Computed values

## monoclinic CaMgCu (110) surface [P2_1/c], 8.3 Å thick
r²SCAN results
DOS near EF (about ±0.2 eV): 0.559 states/eV per atom

## orthorhombic MgVO3 (010) surface [Cmcm], 20.3 Å thick
MS1 results
magnetic moment per atom: 0.20 μB/atom

## LaYCu2 [Fm-3m], Ni substituting for Cu, 1 in 16
HSE results
DOS near EF (about ±0.4 eV): 0.642 states/eV per atom

## cubic K2MnCl6 [Fm-3m], fluorine incorporated on the chlorine sublattice, site fraction 1/24
GGA-PBEsol results
remark: doubtful: two programs disagree under PBEsol
maximum site-projected spin moment: 2.423 μB

## D03 Cu3Al, tungsten incorporated on the copper sublattice (next to 4 Al and 4 Cu), site fraction 1/24
r²SCAN results
DOS near EF (about ±0.4 eV): 0.348 states/eV per atom

## rutile GeO2 [P42/mnm], H substituting for O, 1 in 16
optB86b-vdW results
remark: doubtful: it includes the strain energy of another functional's geometry
substitutional energy: 4.85 eV

## SrCaSn [F-43m], (110) surface, 13.6 Å film
r²SCAN results
ionization potential: 3.33 eV

## monoclinic ordered CaIrGa0.5Al0.5 [C2/c]
r²SCAN results
DOS near EF (about ±0.4 eV): 0.384 states/eV per atom

## monoclinic Fe3Co2Pt3Ni4 [Pm], palladium incorporated on the nickel sublattice (next to 4 Fe, 5 Ni and 3 Pt), site fraction 1/8
r²SCAN results
substitutional energy: 0.06 eV

## orthorhombic Ca2PtO4 (100) surface [Pbam], 8.6 Å thick
HSE results
calculated Eg: 1.45 eV

## Cu2GeSSe2 [Cmc21]
PET-OMat-S (machine-learned potential) results
remark: without LO-TO splitting
maximum zone-center phonon frequency (no LO-TO splitting): 299 1/cm

## tetragonal HfNb5B4 [P4/m]
mBEEF results
cell volume per atom: 12.7 Å³ per atom

## tetragonal Pt3Cu2Al10 [I4/mmm]
GGA-PBEsol results
DOS near EF (about ±0.4 eV): 0.359 states/eV per atom

## monoclinic Ti3RhIr8 [P2/m]
r2SCAN+rVV10 results
DOS near EF (about ±0.4 eV): 0.707 states/eV per atom

## Mg7ReP4N12 [P1], close pair
r²SCAN results
E(pair) − E(isolated defects): -1.799 eV

## trigonal IrRhPd [P-3m1]
TM results
DOS near EF (about ±0.2 eV): 1.297 states/eV per atom

## corundum-type Ga2O3 (0001) surface, 4.5 Å thick
LDA results
CBM depth below vacuum: 4.21 eV
experiment: Ga2O3 (C2/m): electron affinity = 4 eV (approximate)

## L21 MnCo2Si, tungsten incorporated on the manganese sublattice, site fraction 1/8
r²SCAN results
substitutional energy: 1.27 eV

## AgZnPS2O2 [C2]
RPA@r2SCAN results
remark: doubtful: it includes the strain energy of another functional's geometry
enthalpy of mixing ΔH_mix from the I-4 end members AgZnPO4 and AgZnPS4: 17.05 meV/atom

## tetragonal Nb2W (001) surface [I4/mmm], 4.9 Å thick
LDA results
remark: doubtful
DOS near EF (about ±0.2 eV): 1.128 states/eV per atom

## monoclinic Ga3Al2BAs6 [C2], neutral aluminum vacancy (site 1 of 2), 72-atom simulation cell
r²SCAN results
calculated maximum gap around the Fermi energy: 1.052 eV
calculated energy separation between the highest filled and lowest empty states: 0.000 eV

## RbSbS2 [P-1], neutral Sb interstitial, 32-atom cell
HSE results
calculated maximum gap around the Fermi energy: 1.541 eV
calculated energy separation between the highest filled and lowest empty states: 0.000 eV

## tetragonal ordered Ba0.25Sr0.75S [P4/mmm], neutral strontium vacancy (site 1 of 2), 32-atom simulation cell
optPBE-vdW results
remark: doubtful: the moment doesn't fit the electron count, so bands are partly filled on this k-mesh
total spin magnetic moment of the cell: 1.58 μB
maximum site-projected spin moment: 0.141 μB

## rhombohedral Ca2Mg2Cu (11-20) surface [R-3m], 10.4 Å thick
r²SCAN results
electron work function: 3.34 eV